compound	symmetry	theory	V/N [Å³/atom]
Be1 C1 Ca1	No. 187	r²SCAN	12.3